Simulation summary

Mo<sub>2</sub>C [Pbcn], Ru in solid solution, Δμ<sub>i</sub> ≤ 0 and vacancy E<sub>f</sub> ≥ 0 as the only bounds on the rich limits, no limits from other compounds; optB86b-vdW on r2SCAN geometries (remark: the same calculation in r2SCAN missed its lab check; this route is in doubt); Q (V_Mo mechanism, equilibrium, Mo-rich, from the most stable site): 5.12 eV; equilibrium activation energy for diffusion by the Mo vacancy mechanism, relative to its most stable site (C-rich limit): 4.84 eV